First-principles data

- Aurivillius-phase SrBi2Ta2O9 [Cmc21]: DFT (r2SCAN) shear modulus 69 GPa, modulus of elasticity 163 GPa
- Ni2Cu5Sn4Sb4 [P-3m1]: DFT (r2SCAN) shear modulus 36 GPa, modulus of elasticity 95 GPa
- Hf26Ta2Mo4C19N13 [P4/mmm]: DFT (r2SCAN) shear modulus 189 GPa, modulus of elasticity 457 GPa
- nickel aluminum chromium oxide (NiAlCrO₄) [Imma]: r²SCAN+U shear modulus 86 GPa, modulus of elasticity 224 GPa
- Ti2NbO3 [P4/mmm]: DFT (r2SCAN) shear modulus 94 GPa, modulus of elasticity 248 GPa
- intermetallic Pt₃CuAg₂ [R3̄m]: DFT (r2SCAN) shear modulus 63 GPa, modulus of elasticity 169 GPa
- thulium titanium carbide (TmTi₃₁C₃₂) [C2/m]: DFT (r2SCAN) shear modulus 184 GPa, modulus of elasticity 445 GPa
- Cu₆MnTiSb₆F₄₂ [R3̄]: DFT (r2SCAN) shear modulus 13 GPa, modulus of elasticity 28 GPa
- NaLiBi₂Te₂Se₂ [R3̄m]: r²SCAN+rVV10 shear modulus 21 GPa, modulus of elasticity 53 GPa
- MoO3 [R3c]: DFT (r2SCAN) shear modulus 25 GPa, modulus of elasticity 61 GPa
- niobium sulfide (Nb₃S₄) [P1̄]: r²SCAN+rVV10 shear modulus 64 GPa, modulus of elasticity 163 GPa
- Mg2Zn5AlOF15 [Pmm2]: DFT (r2SCAN) shear modulus 45 GPa, modulus of elasticity 120 GPa